Computed values

Q: What does DFT-PBE give for Mg2Ti3SnO10 (magnesium titanium tin oxide) [Cm, monoclinic] (remark: doubtful)?
A: The hole mass (harmonic mean over directions) is 1.139 m_e.

Q: What does DFT-PBE give for ScGaAl2P4 (scandium gallium aluminum phosphide) [P4/mmm, tetragonal] (+3% biaxial strain in the (001) plane)?
A: The density of states within about 0.4 eV of the Fermi level is 0.275 states/eV per atom.

Task: estimate the DFT-r2SCAN result for Zn6P3I2Br [P31m].
Answer: density 4.434 g/cm³, mean distance to the nearest neighbour 2.389 Å, lattice constant a 6.972 Å, lattice constant c 7.286 Å, mean distance from I to its 3 nearest neighbours 2.787 Å and mean distance from Br to its 3 nearest neighbours 2.624 Å

Q: What does PW91 give for the (001) surface of keatite (SiO2) [P43212] (4.6 Å film)?
A: The ionization potential is 6.28 eV.
As measured, SiO2 (amorphous) has an ionisation energy of 9.4 eV.

Q: What does DFT-r2SCAN give for F_O in InLiO (indium lithium oxide) [P4/mmm, tetragonal] (substitution level 1/8)?
A: The substitution energy is -2.11 eV.

Task: estimate the PW91 result for ZrTi2C (zirconium titanium carbide) [P63/mmc, hexagonal].
Answer: computed band gap 0.00 eV

Q: What does DFT-PBEsol give for SnSiO4 [Pmn21]?
A: The lattice constant a is 2.963 Å, the lattice constant b is 9.105 Å, the lattice constant c is 4.429 Å, the density is 5.859 g/cm³, the mean distance to the nearest neighbour is 1.861 Å and the shortest distance between two atoms is 1.770 Å.

Task: estimate the DFT-PBEsol result for B_C in SiCO4 [C2221, orthorhombic] (substitution level 1/4).
Answer: net spin moment of the cell 0.968 μB and largest spin moment on one atom 0.138 μB

Q: What does DFT (LDA) give for a (110) slab of CsCl-type RbBr [Pm-3m, cubic] (t_film = 17.3 Å)?
A: The ionization potential is 5.44 eV.

Q: What does PW91 give for a (100) slab of TiGeSi [Fdd2, orthorhombic] (t_film = 3.7 Å) (remark: doubtful: it includes the strain energy of another functional's geometry)?
A: The surface energy is 1.51 J/m2.

Task: estimate the PBE+D3(BJ) result for a (11-20) slab of Al4P3As [R3m, rhombohedral] (t_film = 9.8 Å).
Answer: electron affinity 4.62 eV

Q: What does LAK give for Fe_Al (next to 4 Ir, 1 Ni and 3 Ru) in Ru-Ir-Ni-Al compound RuIr2NiAl4 [R-3m, rhombohedral] (Fe doping level: 25%)?
A: The density of states within about 0.4 eV of the Fermi level is 0.246 states/eV per atom, the spin polarisation near the Fermi level is 46.33 %, the net spin moment of the cell is 5.01 μB and the largest spin moment on one atom is 3.360 μB.

Q: What does r2SCAN+D3(BJ) give for Ga2Al2AsP3 [Pm, monoclinic] (remark: doubtful: it includes the strain energy of another functional's geometry)?
A: The formation energy is -0.58 eV/atom.

Q: What does PET-OMAD-S (machine-learned potential) give for C_Si⁰ (site 4 of 4) in Si6CGe5 [Pmm2, orthorhombic] (pure-element reservoirs, 48-atom supercell)?
A: The formation energy is 1.68 eV.

Task: estimate the PET-OMAD-S (machine-learned potential) result for CdAs (cadmium arsenide) [Pbca, orthorhombic].
Answer: volume 23.3 Å³/atom

Task: estimate the DFT-PBEsol result for the (001) surface of rock-salt TiN [Fm-3m] (4.2 Å film) (remark: doubtful: it includes the strain energy of another functional's geometry).
Answer: surface energy 1.65 J/m2

Q: What does DFT-r2SCAN give for the (11-20) surface of CaZn2AsSb [P3m1] (4.3 Å film)?
A: The electron affinity is 2.98 eV.

Task: estimate the HSE06@PBE result for the (001) surface of LiAlO2 [P41212] (6.3 Å film).
Answer: electron affinity 2.16 eV

Task: estimate the B3LYP result for a (110) slab of Mg3Zn2O5 (magnesium zinc oxide) [I4/mmm, tetragonal] (t_film = 6.4 Å).
Answer: electron affinity 1.95 eV

Q: What does LAK give for the (0001) surface of hexagonal Na3Bi [P63/mmc] (19.3 Å film) (remark: doubtful: it includes the strain energy of another functional's geometry)?
A: The surface energy is 0.24 J/m2.

Task: estimate the HSE06@PBE result for a 2D slab of BiSbSe2I2 [Pmc21, orthorhombic] (2 layers thick).
Answer: computed band gap 2.03 eV

Task: estimate the DFT-PBEsol result for a neutral Y vacancy in Be2YN2Br [P-6m2] (24-atom cell) (remark: doubtful).
Answer: density of states within about 0.4 eV of the Fermi level 0.359 states/eV per atom

Q: What does DFT-PBE give for Cs5AgSeS2 [Cm, monoclinic]?
A: The density is 3.809 g/cm³, the mean distance to the nearest neighbour is 3.086 Å, the lattice constant a is 9.087 Å, the lattice constant b is 16.75 Å, the lattice constant c is 5.246 Å and the β of the conventional cell is 90.71 °.

Task: estimate the DFT-PBE result for Cd2Sn2AsP3 [C2, monoclinic].
Answer: density 4.854 g/cm³, mean distance to the nearest neighbour 2.575 Å, lattice constant a 13.27 Å, lattice constant b 6.018 Å, lattice constant c 6.051 Å and β of the conventional cell 116.9 °